| Crystal | Symmetry | Functional | Calculated minimum direct energy gap [eV] | Calculated band gap in the presence of spin-orbit coupling [eV] |
|---|---|---|---|---|
| C14H15N3 | Cc | hybrid DFT (HSE06) | 4.42 | 4.37 |